Computed values

monoclinic hafnium dioxide, Cu–Sr defect pair (Cuᵢ–Sr_Hf), charge +2, spin 1/2, about C1 symmetry, nucleus: Cu with 4 O at 1.81 to 1.83 Å and 2 Hf at 2.58 to 2.59 Å, part of the defect, 3.7 Å from the atom with the most spin by DD-PBE0 on HSE06 geometries (remark: transition-metal guests' couplings missed their lab check) → isotropic ⁶³Cu hyperfine coupling a -0.51 MHz, axial ⁶³Cu hyperfine coupling b (A∥ = a + 2b) -0.28 MHz